compound; space group; functional; result
tetragonal TaPd₅Zn₄; P4/mmm, #123; PET-MAD-S 1.6 (machine-learned potential); "elastic constant C44 88.11 GPa; Poisson's ratio (Hill average) 0.350; longitudinal speed of sound in a polycrystal 4.278 km/s; transverse speed of sound in a polycrystal 2.056 km/s; elastic Debye temperature 282.9 K"
trigonal Pb₅SnS₄Se₂; P-3m1, #164; PET-OMat-S (machine-learned potential); "elastic constant C44 39.96 GPa; Poisson's ratio (Hill average) 0.279; longitudinal speed of sound in a polycrystal 3.378 km/s; transverse speed of sound in a polycrystal 1.870 km/s; elastic Debye temperature 205.1 K"
cubic Zr₂MoRh; Fm-3m, #225; DFT (PBEsol); "elastic constant C44 57.66 GPa; Poisson's ratio (Hill average) 0.315; longitudinal speed of sound in a polycrystal 5.479 km/s; transverse speed of sound in a polycrystal 2.847 km/s; elastic Debye temperature 366.4 K"
YZr4N4; I4/m; PET-OMAD-S (machine-learned potential); "elastic constant C44 93.69 GPa; Poisson's ratio (Hill average) 0.238; longitudinal speed of sound in a polycrystal 7.130 km/s; transverse speed of sound in a polycrystal 4.182 km/s; elastic Debye temperature 577.7 K"
FeAl6Si2; P-62m; MACE-MPA-0 (machine-learned potential); "elastic constant C44 37.22 GPa; Poisson's ratio (Hill average) 0.365; longitudinal speed of sound in a polycrystal 6.110 km/s; transverse speed of sound in a polycrystal 2.815 km/s; elastic Debye temperature 382.5 K"
hexagonal NbPtCu; P-6m2, #187; MACE-MPA-0 (machine-learned potential); "elastic constant C44 34.38 GPa; Poisson's ratio (Hill average) 0.360; longitudinal speed of sound in a polycrystal 4.967 km/s; transverse speed of sound in a polycrystal 2.326 km/s; elastic Debye temperature 314.7 K"
rhombohedral V₇W₆; R-3m, #166; PET-OMat-S (machine-learned potential); "elastic constant C44 80.52 GPa; Poisson's ratio (Hill average) 0.333; longitudinal speed of sound in a polycrystal 5.243 km/s; transverse speed of sound in a polycrystal 2.625 km/s; elastic Debye temperature 357.8 K"
rhombohedral InGaCrAlO₆; R3, #146; DFT (PBEsol); "elastic constant C44 100.2 GPa; highest zone-centre vibration of the computed cell 670.1 cm⁻¹; largest spin moment on one atom 2.772 μB; magnetocrystalline anisotropy (positive for an easy axis) 0.004 meV/atom; magnetocrystalline anisotropy per volume (positive for an easy axis) 0.070 MJ/m³; orbital moment of the most magnetic element -0.034 μB"
Pd2Ni2AgIn5; P3m1; MACE-MPA-0 (machine-learned potential); "elastic constant C44 32.95 GPa; Poisson's ratio (Hill average) 0.324; longitudinal speed of sound in a polycrystal 3.841 km/s; transverse speed of sound in a polycrystal 1.960 km/s; elastic Debye temperature 244.0 K"
TaVGe; P-62m; SevenNet-l3i5 (machine-learned potential); "elastic constant C44 74.63 GPa; Poisson's ratio (Hill average) 0.357; longitudinal speed of sound in a polycrystal 4.636 km/s; transverse speed of sound in a polycrystal 2.188 km/s; elastic Debye temperature 295.1 K"
rhombohedral MnNiF₆; R-3, #148; DFT (PBEsol); "elastic constant C44 58.32 GPa; largest spin moment on one atom 2.582 μB; Poisson's ratio (Hill average) 0.108; longitudinal speed of sound in a polycrystal 4.652 km/s; transverse speed of sound in a polycrystal 3.083 km/s; elastic Debye temperature 444.4 K"
NbCoGe; P63mc; MACE-MPA-0 (machine-learned potential); "elastic constant C44 89.11 GPa; Poisson's ratio (Hill average) 0.340; longitudinal speed of sound in a polycrystal 6.016 km/s; transverse speed of sound in a polycrystal 2.963 km/s; elastic Debye temperature 405.0 K"
tetragonal V₂Ir₃Al; P4/mmm, #123; SevenNet-0 (machine-learned potential); "elastic constant C44 87.50 GPa; Poisson's ratio (Hill average) 0.414; longitudinal speed of sound in a polycrystal 4.580 km/s; transverse speed of sound in a polycrystal 1.756 km/s; elastic Debye temperature 246.5 K"
FeCoPd2P2; P-4m2; MACE-MPA-0 (machine-learned potential); "elastic constant C44 57.53 GPa; Poisson's ratio (Hill average) 0.328; longitudinal speed of sound in a polycrystal 5.504 km/s; transverse speed of sound in a polycrystal 2.785 km/s; elastic Debye temperature 399.1 K"
tetragonal TiNb₇; I4/mmm, #139; PET-OMAD-S (machine-learned potential); "elastic constant C44 12.07 GPa; Poisson's ratio (Hill average) 0.437; longitudinal speed of sound in a polycrystal 4.441 km/s; transverse speed of sound in a polycrystal 1.489 km/s; elastic Debye temperature 194.7 K"
tetragonal SnGe₅Si₂; I-4, #82; GFN1-xTB (tight binding); "elastic constant C44 41.73 GPa; Poisson's ratio (Hill average) 0.299; Vickers hardness (empirical estimate) 5.174 GPa; longitudinal speed of sound in a polycrystal 5.112 km/s; transverse speed of sound in a polycrystal 2.736 km/s; elastic Debye temperature 313.7 K"